Simulation summary

| Compound | Space group | Case | Functional | Remark | Result | observed |
|---|---|---|---|---|---|---|
| Cu2PbO2 | C2/c | -2.25% biaxial strain in the (010) plane | DFT-LDA | - | energy difference ΔE with respect to the unstrained lattice 4.314 meV per atom; half-trace of the in-plane stress tensor (compression negative) -2.233 GPa | - |
| CoFeNi6 | R-3m, #166 | - | MEAM (force field) | - | wavenumber of the lowest-lying optical phonon at the Brillouin zone centre (negative if imaginary) 97.50 1/cm | - |
| WN | C2/m | - | PET-OMAD-S (machine-learned potential) | doubtful | E_form -0.29 eV per atom | WN (δ, WC-type, P-6m2): formation enthalpy -24.5 kJ/mol (298 K) |
| ordered Ge0.25Si0.75O2 | Pmmm, #47 | at 5 GPa | DFT (PBEsol) | - | maximum distance from Ge to its first-shell neighbors 1.875 Å; volume change -1.737 % | - |
| NiFe | Fd-3m | - | DFT-LDA | - | calculated electronic band gap 0.00 eV | - |
| scandium niobate | P-4m2, #115 | - | DFT-LDA | - | directional harmonic mean hole mass ⟨1/m_h*⟩⁻¹ 1.391 m₀ | - |
| ZrSiC2 | P63mc | -1% biaxial strain in the (0001) plane | DFT (PBEsol) | - | electron effective mass m* 0.44 m₀ | - |
| Ga2TeSe | R3m | +2.25% uniaxial strain along [1-100] | PET-OMat-S+D3(BJ) (machine-learned potential) | - | atomic volume 27.4 Å³/atom | - |